Computed values

r2SCAN predicts that In2Al4As3Bi3 (P3m1) has a density of 5.633 g/cm³, a mean distance to the nearest neighbour of 2.624 Å, a lattice constant a of 4.343 Å, a lattice constant c of 21.46 Å and a mean distance from the Bi site to its 4 nearest neighbours of 2.739 Å.
PBEsol gives V2FePt5 (P-4m2) (remark: doubtful) a density of 16.81 g/cm³, a mean distance to the nearest neighbour of 2.676 Å, a lattice constant a of 3.806 Å, a lattice constant c of 7.729 Å and a mean distance from the Pt site to its first shell of neighbours of 2.786 Å.
r2SCAN gives Ba2WInO6 (Fm-3m) a density of 7.844 g/cm³, a mean distance to the nearest neighbour of 2.186 Å, a lattice constant a of 8.276 Å and a mean distance from the In site to its 6 nearest neighbours of 2.160 Å.
r2SCAN gives Ca2FeRu3Si2P2 (Cm) a density of 5.806 g/cm³, a mean distance to the nearest neighbour of 2.442 Å, a lattice constant a of 11.24 Å, a lattice constant b of 11.49 Å, a lattice constant c of 5.741 Å and a β of the conventional cell of 120.7 °.
r2SCAN gives L12 NbRu3 (Pm-3m) (uniaxial strain ε = +1.2% along [110]) a density of 11.25 g/cm³, a mean distance to the nearest neighbour of 2.738 Å, a shortest distance from Nb to its first shell of neighbours of 2.738 Å, a longest distance from Nb to its first shell of neighbours of 2.773 Å and a mean transverse strain of -0.365 %.
r2SCAN gives Cr2ZrTi2CO4 (Imm2) (remark: doubtful) a density of 5.896 g/cm³, a mean distance to the nearest neighbour of 2.128 Å, a lattice constant a of 2.983 Å, a lattice constant b of 4.310 Å, a lattice constant c of 16.08 Å and a mean distance from the O site to its 6 nearest neighbours of 2.209 Å.
r2SCAN predicts that In4Al3Sb2As5 (R3m) has a density of 4.932 g/cm³, a mean distance to the nearest neighbour of 2.576 Å, a lattice constant a of 4.282 Å, a lattice constant c of 73.69 Å and a mean distance from the Sb site to its 4 nearest neighbours of 2.704 Å.
PBEsol predicts that Sr3NbN3 (Cmcm) has a density of 4.806 g/cm³, a mean distance to the nearest neighbour of 2.231 Å, a lattice constant a of 9.065 Å, a lattice constant b of 11.10 Å, a lattice constant c of 5.463 Å and a mean distance from the Sr site to its first shell of neighbours of 2.699 Å.
PBEsol predicts that NiPt3 (P4/nmm) has a density of 19.23 g/cm³, a mean distance to the nearest neighbour of 2.616 Å, a lattice constant a of 2.738 Å, a lattice constant c of 14.84 Å and a mean distance from the Ni site to its 12 nearest neighbours of 2.576 Å.
r2SCAN predicts that wurtzite gallium antimonide (P6_3mc) has a density of 5.516 g/cm³, a mean distance to the nearest neighbour of 2.652 Å, a lattice constant a of 4.321 Å, a lattice constant c of 7.128 Å and a mean distance from the Ga site to its 4 nearest neighbours of 2.655 Å. In the lab, GaSb (zincblende, F-43m) shows a density of 5.614 g/cm³.
PBEsol predicts that ordered In0.5Ga0.5Bi (Ama2) has a density of 7.238 g/cm³, a mean distance to the nearest neighbour of 2.775 Å, a lattice constant a of 9.225 Å, a lattice constant b of 9.214 Å and a lattice constant c of 13.01 Å.
PBEsol gives Cu2ZnGeSe3Te (Cm) a density of 5.760 g/cm³, a mean distance to the nearest neighbour of 2.411 Å, a lattice constant a of 8.052 Å, a lattice constant b of 7.993 Å, a lattice constant c of 6.906 Å and a β of the conventional cell of 125.2 °.
r2SCAN gives SrCaTi2O6 (P4/mmm) a density of 4.520 g/cm³, a mean distance to the nearest neighbour of 2.096 Å, a lattice constant a of 3.886 Å, a lattice constant c of 7.769 Å and a mean distance from the Ti site to its 6 nearest neighbours of 1.943 Å.
HSE06 predicts that Li2InGaSe2Te2 (Fmm2) has a density of 4.577 g/cm³ and a mean distance to the nearest neighbour of 2.538 Å.
PBEsol predicts that Rh2Pt7 (Fmmm) has a density of 19.73 g/cm³, a mean distance to the nearest neighbour of 2.718 Å, a lattice constant a of 3.885 Å, a lattice constant b of 11.66 Å, a lattice constant c of 11.68 Å and a mean distance from the Rh site to its 12 nearest neighbours of 2.734 Å.
HSE06+D3 gives SiH3Br (Cmc21) a density of 1.999 g/cm³, a mean distance to the nearest neighbour of 1.627 Å, a lattice constant a of 7.286 Å, a lattice constant b of 5.801 Å, a lattice constant c of 8.728 Å and a mean distance from the Si site to its 3 nearest neighbours of 1.474 Å.